First-principles data

NaCoF3 [Pnma], (100) surface, 8.4 Å film; HSEsol (remark: not the ground state); theoretical Eg 4.54 eV
Bi2BaF12 [P-1, No. 2], two-dimensional (2D) nanosheet, 2 layers; PBEsol+D3(BJ); theoretical Eg 2.68 eV
CrRuO4(100) [Cmmm, No. 65], 12.6 Å film; optB86b-vdW (remark: doubtful); theoretical Eg 0.00 eV
Ga2TiZr2 [P4/mbm, No. 127]; PBEsol; theoretical Eg 0.00 eV
IrSrBN(100) [P4/nmm, No. 129], 9.4 Å film; PBEsol; theoretical Eg 0.00 eV
ZnAg4Sc5(110) [P4/mmm, No. 123], 4.8 Å film; HISS; theoretical Eg 0.00 eV
ZrS2 [Fd-3m, No. 227]; r2SCANh; theoretical Eg 1.30 eV; vs experimental value: ZrS2 (P-3m1): band gap = 1.7 eV
SiTe [C2], sheet, 2 layers; rVV10; theoretical Eg 0.29 eV; vs experimental value: bulk SiTe (amorphous): optical gap = 1.24 eV (mobility edge to mobility edge transition, pump-probe reflectivity)